Calculated properties

Task: estimate the r²SCAN+rVV10 result for SiH2I2 adsorbed on a full inhibitor layer of butanethiol (bound by BuSH → C4H9* + S* + ½ H2; 2.7 per nm²), less one molecule per cell, on bare W(110) surface (1.48 nm² surface unit cell).
Answer: d_min(I_molecule–W_surface) 2.80 angstrom, d_min(Si_molecule–W_surface) 2.47 angstrom, height of the precursor Si atom above the topmost heavy atom of the undisturbed layer -2.4 angstrom and net Bader charge of the adsorbed molecule -0.96 e